First-principles data

| formula | space group | case | functional | remark | specific surface energy [J m⁻²] |
|---|---|---|---|---|---|
| Sr3Ir2Ga4 | C2/m | (010) surface plane, film thickness 4.5 Å | HSE12s | doubtful: it includes the strain energy of another functional's geometry | 0.76 |
| Nb3B4 | Immm | (010) surface plane, film thickness 4.9 Å | PET-OMAD-S (machine-learned potential) | - | 3.58 |